Simulation summary

DFT (PBEsol) predicts that Eu3Zn6Al3SiGe2 (#5) has a theoretical density of 6.641 g cm⁻³, a mean distance to the closest neighbouring atom of 2.592 Å, a lattice parameter a of 5.808 Å, a cell length b of 10.88 Å, a c-axis length of 9.165 Å and an interaxial angle β in the conventional cell of 107.8 deg.

DFT (r2SCAN) gives Mn4BC (#127) a theoretical density of 7.966 g cm⁻³, a mean distance to the closest neighbouring atom of 2.016 Å, a lattice parameter a of 4.967 Å, a c-axis length of 8.198 Å and a mean first-shell distance ⟨R⟩ for the Mn site of 2.372 Å.

DFT (PBEsol) gives IrNi3Ti6Al2 (P3m1) a theoretical density of 6.942 g cm⁻³, a mean distance to the closest neighbouring atom of 2.480 Å, a lattice parameter a of 4.325 Å, a c-axis length of 10.48 Å and a mean first-shell distance ⟨R⟩ for the Ti site of 2.806 Å.

DFT (r2SCAN) gives V12Cr2SiGe (Fm-3) a theoretical density of 6.553 g cm⁻³, a mean distance to the closest neighbouring atom of 2.372 Å, a lattice parameter a of 9.387 Å and a ⟨dNN⟩ (Cr site, 12-fold coordination) of 2.611 Å.

DFT (r2SCAN) predicts that WHf4C5 (#160) has a theoretical density of 10.58 g cm⁻³, a mean distance to the closest neighbouring atom of 2.099 Å, a lattice parameter a of 3.577 Å, a c-axis length of 40.70 Å and a ⟨dNN⟩ (Hf site, 4-fold coordination) of 2.170 Å.

DFT (r2SCAN) predicts that VIrCoGe (#99) has a theoretical density of 11.88 g cm⁻³, a mean distance to the closest neighbouring atom of 2.515 Å, a lattice parameter a of 3.142 Å, a c-axis length of 5.307 Å and a ⟨dNN⟩ (Ir site, 14-fold coordination) of 2.777 Å.

hybrid DFT (HSE06) predicts that MgGa2GeN4 (Pmm2) has a theoretical density of 5.237 g cm⁻³ and a mean distance to the closest neighbouring atom of 1.880 Å.

DFT (r2SCAN) predicts that MnAu5 (#12) has a theoretical density of 16.70 g cm⁻³, a mean distance to the closest neighbouring atom of 2.852 Å, a lattice parameter a of 9.281 Å, a cell length b of 4.002 Å, a c-axis length of 5.879 Å and an interaxial angle β in the conventional cell of 108.8 deg.